Simulation summary

Crystal  Case  Functional  Result
gas-phase silylation W((CH3)3CN)2(N(CH3)2)2 + SiH4 → W((CH3)3CN)2(N(CH3)2)(SiH3) + HN(CH3)2  -  ωB97X-D3(BJ)  W-N distance (reacting bond in the first reactant) 1.97 Å; W-N Mayer bond order (reacting bond in the first reactant) 1.06; Hirshfeld charge on the W in the first reactant 0.65 e; H-Si distance (reacting bond in the second reactant) 1.48 Å; H-Si Mayer bond order (reacting bond in the second reactant) 0.96
transition state in the aqueous cleavage of the W-N bond of WO2(OH)-NHWO2OH (a cluster model of the oxidised surface of a nitride of W) by acid hydrolysis with H3O⁺  3 further explicit waters, etchant at 1 mol/L, hydrolysis; at this point: W-N breaks  B3LYP-D4/C-PCM  W-N distance (bond to the leaving group) 2.974 Å; magnitude of the imaginary frequency 52 cm-1